First-principles data

compound; symmetry; case; functional; remark; result
mu-Nb7Co6; -; +4.5% biaxial strain parallel to (0001); PET-MAD-S 1.6 (machine-learned potential); -; "energy relative to the unstrained cell 55.75 meV/atom; mean in-plane stress, positive in tension 13.60 GPa"
hafnium pentatelluride; -; isolated sheet, biaxial strain ε∥ = +3%; PET-MAD-S 1.6 (machine-learned potential); -; "energy relative to the unstrained cell 15.01 meV/atom; mean in-plane stress, positive in tension 1.644 N/m"
tetragonal Sb2RuCoO6; P4mm; at p = 2 GPa; r²SCAN; -; magnetic moment 0.35 μB/atom
cubic lithia; Fm-3m; -1% biaxial strain parallel to (111); r²SCAN; -; lowest optical phonon at the zone centre (negative if imaginary) 460.0 cm⁻¹
orthorhombic NaZnHBr2; Pmmm; at p = 5 GPa; PBE; -; calculated band gap 1.56 eV
monoclinic ordered Zr0.25Ti0.75O2; P2/m; -; r²SCAN; -; formation energy -3.38 eV/atom
Ni10Zn3Si3; Amm2; +1.5% biaxial strain in the (010) plane; LDA; -; density of states within about 0.4 eV of the Fermi level 0.533 states/eV per atom
rhombohedral TiNiSi4; R-3m; -; PBE; -; "lattice constant a 3.672 Å; lattice constant c 22.91 Å; density 4.076 g/cm³; mean distance to the nearest neighbour 2.378 Å"
BaSrTi2O6; Pm; at 4 GPa; PBE; -; volume 12.5 Å³/atom
trigonal ordered In0.5Al0.5Sb; P3m1; -; CHGNet 0.3.0 (machine-learned potential); -; "shear modulus (Hill average) 2.50 GPa; Young's modulus (Hill average) 7.31 GPa; elastic constant C11 32.86 GPa; elastic constant C12 26.70 GPa; elastic constant C13 29.03 GPa; elastic constant C33 43.28 GPa"
Zr3TaS8; P2/m; on the lattice of Zr3TaSe8; r2SCAN+D3(BJ); -; "mean distance to the nearest neighbour 2.540 Å; mean distance from the S site to its 3 nearest neighbours 2.569 Å"
monoclinic SiGeN2O; P21; -1% biaxial strain parallel to (100); PBE; doubtful; hole mass (harmonic mean over directions) 1.871 m_e